Simulation summary

[rev-vdW-DF2] inward S diffusion at stepped Rh(211), S coverage 1.4 atoms/nm², from the most stable surface site to the most stable subsurface site up to 2.15 Å deep (remark: not checked against measurements; rough, as the saddle is mainly a motion of other atoms; the saddle leads to a state with a displaced host atom): change in the energy barrier on including zero-point energy = 0 eV, ν0(300 °C) = 3.1e+12 s⁻¹